Computed values

Calculations on the reaction Si4H10(g) → Si2H5* + Si2H5* (dissociative adsorption) at the two atoms of one dimer (bare Si and bare Si) on H/Si(001)-(2×1), H-covered everywhere but the reaction site (A = 2.36 nm² per surface cell) with r²SCAN+rVV10 (remark: not checked against measurements) yield a precursor-state adsorption energy before reaction (negative = bound) of -0.74 eV and an overall reaction energy, from the separated reactants to the product of -2.83 eV.
Calculations on the etch step (*O)2SiF2 + CF2(g) → (*O)SiF2-CF2-*O (CF2 inserting into the Si-O back bond) on α-quartz SiO2(0001) with a geminal silanol density of 9.7 nm⁻² (simulation cell of 1.44 nm²) with HSE06-D3(BJ)//r²SCAN+rVV10 (remark: not checked against measurements) yield an adsorption energy of the pre-reaction complex (negative if exothermic) of -0.45 eV, an energy of the product state with respect to the non-interacting reactants of -0.31 eV and a reaction energy from separated reactants to product at the most favorable site found of -0.67 eV.